Simulation summary

| Compound | Case | Functional | Remark | Result |
|---|---|---|---|---|
| polar orthorhombic zirconia | lead dopant on a zirconium site, using elemental reference phases for the atomic chemical potentials | rev-vdW-DF2 with HSE06 band edges | not checked against measurements | formation energy for E_F in the middle of the band gap 8.36 eV; most stable charge state with the Fermi level at midgap 0.00 e |
| InGaZnO4 (R3m) with Ge on 25% of the Zn sites (3.1×10²¹ cm⁻³) | crystal with Ga and Zn in separate layers, periodic array of neutral dopants, at the undoped r2SCAN lattice, no spin-orbit coupling | HSE06 on r2SCAN geometries | this method missed its lab check | electron conductivity effective mass 0.656 m_e; ħω_p 3.59 eV |
| cuprite (cuprous oxide) | silicon interstitial | r2SCAN with HSE06 band edges | a lower state may be missing; spin-orbit coupling matters here, and is left out; a charge may not be stable; the carriers probably lie mostly on the host's atoms | (2+/1+) defect level above the top of the valence band 0.52 eV; (2+/1+) defect level below the bottom of the conduction band 1.51 eV; (1+/0) defect level above the top of the valence band 0.58 eV; (1+/0) defect level below the bottom of the conduction band 1.45 eV |
| adsorbate-free Si(001)-2×1 with one C atom on the nearest crystallographically similar top site not bonded to the site | reaction PH3(g) → PH2* + H* (dissociative adsorption) at the two atoms of one dimer (bare Si and bare Si), 2.36 nm² slab cell | r2SCAN+rVV10 | - | d(P–Si) at the TS (bond formed) 2.28 Å; d(H–Si) at the TS (bond formed) 2.06 Å; transition-state interatomic distance of the P–H bond broken in the reaction 1.57 Å; lower limit of the transition-state imaginary frequency 903 1/cm |
| H3PO4-mediated Si–N bond scission in the SiCN model cluster Si(NH2)3-NHSi(CH3)3 in water | 1 M etchant, 3 more waters treated explicitly, associative channel | PBE0-D3(BJ)/SMD//B3LYP-D4 | this method missed its lab check | Gibbs free energy of intermediate 7 (adduct) relative to the separated reactants at 25 °C -106.2 kJ/mol; Gibbs energy of the eighth transition state relative to the separated reactants (H transfer, 25 °C) -69.9 kJ/mol; Gibbs energy of the eighth intermediate relative to the separated reactants (adduct, 25 °C) -80.1 kJ/mol; Gibbs energy of the ninth transition state relative to the separated reactants (Si-N breaks, 25 °C) -57.4 kJ/mol; G_rel of the product complex (25 °C, reference: infinitely separated reactants) -123.4 kJ/mol |
| low-density non-crystalline InGaZnO4 (mass density 4.75 g/cm³) | O atom (bonded to 2 In, 1 Ga and 1 Zn; 3.20 Å from the defect) at interstitial H (charge +1; as a hydroxyl; nearest metals Zn at 2.5 Å, In at 2.6 Å, Zn at 2.6 Å, In at 2.8 Å and In at 3.0 Å) | HSE06 on r2SCAN geometries | such values missed their lab check; a learned potential made the glass | ¹⁷O C_Q -1.74 MHz |
| an isolated pair of neutral B and Tl atoms | lowest electronic state found, classical scattering by the repulsive part of the potential, by centre-of-mass energy | scalar-relativistic Hartree-Fock | not checked against measurements | cross section for momentum transfer at an energy of 100 eV 2.84 Å²; cross section for momentum transfer at an energy of 300 eV 1.63 Å²; cross section for momentum transfer at an energy of 1000 eV 0.789 Å²; cross section for momentum transfer at an energy of 3000 eV 0.355 Å² |
| the gas-phase reaction Ge(OSiMe3)4 → Ge(OSiMe3)3 + OSiMe3 | - | a collision-limit estimate on r2SCAN-D4//PBE0-D3(BJ) | not checked against measurements | upper bound on log10(k∞/s⁻¹) at 200 °C -28.0; upper bound on log10(k∞/s⁻¹) at 300 °C -19.5; upper bound on log10(k∞/s⁻¹) at 400 °C -13.5 |